First-principles data

formula	space group	method	shear modulus [GPa]	Young's modulus [GPa]
Sn$_5$Ti$_4$O$_{18}$	P321	DFT-r2SCAN	96	249